We ran r2SCAN+rVV10 on KSe2Sm (R-3m) and found that its field gradient Vzz (K) is -1.22 ×10²¹ V/m², its field gradient's asymmetry (K) is 0.00, its quadrupole coupling size (K) is 1.78 MHz, its highest NQR line (K) is 0.890 MHz, its field gradient Vzz (Se) is 0.091 ×10²¹ V/m² and its field gradient's asymmetry (Se) is 0.00. When AlSnSrZn2 (I4mm) is calculated with r2SCAN meta-GGA, the field gradient Vzz (Sr) is 1.99 ×10²¹ V/m², the field gradient's asymmetry (Sr) is 0.00, the quadrupole coupling size (Sr) is 14.7 MHz, the highest NQR line (Sr) is 2.45 MHz, the field gradient Vzz (Zn) is -3.33 ×10²¹ V/m² and the field gradient's asymmetry (Zn) is 0.36. We ran r2SCAN meta-GGA on Au3Sc4Zn (R-3m) and found that its field gradient Vzz (Zn) is -1.12 ×10²¹ V/m², its field gradient's asymmetry (Zn) is 0.00, its quadrupole coupling size (Zn) is 3.32 MHz and its highest NQR line (Zn) is 0.995 MHz. When NiSe3Ta (Ama2) is calculated with r2SCAN+rVV10, the field gradient Vzz (Ni) is -3.67 ×10²¹ V/m², the field gradient's asymmetry (Ni) is 0.35, the quadrupole coupling size (Ni) is 14.4 MHz, the highest NQR line (Ni) is 7.34 MHz, the field gradient Vzz (Ta) is 9.17 ×10²¹ V/m² and the field gradient's asymmetry (Ta) is 0.68.